Calculated properties

Formula, Functional, Remark, Result
"InP/In0.5Ga0.5As interface, strained to InP (001)", HSE06 with spin–orbit coupling, -, conduction band offset ΔE_c (positive if lower in InP) -0.294 eV; valence band offset ΔE_v (positive if lower in In0.5Ga0.5As) -0.438 eV; calculated band gap of InP 1.38 eV; calculated band gap of In0.5Ga0.5As 0.652 eV
MoO2(010) (P21/c)/Te4O9(0001) (R-3) contact, r2SCAN+rVV10 with HSE06 band edges, this method failed a lab check: a barrier's change between two metals on one substrate, electron Schottky barrier 1.45 eV; hole Schottky barrier 2.17 eV
Ni3Se2(10-11) (R32)/ZrO2(001) (P42/nmc) contact, r2SCAN+rVV10 with HSE06 band edges, this method failed a lab check: a barrier's change between two metals on one substrate, electron Schottky barrier 1.33 eV; hole Schottky barrier 4.37 eV
Pnna GeAsSe(001) on Pnma Sr3GeO(010), r2SCAN+rVV10, -, work of separation 0.986 J/m^2; minimum atom–atom distance between film and substrate 2.90 Å; interfacial dipole energy 2.76 eV